Simulation summary

SrMg3(CO3)4 (R32) by DFT (r2SCAN) (remark: signs depend on the cell's orientation) → second harmonic generation (SHG) coefficient d11 1.40 pm/V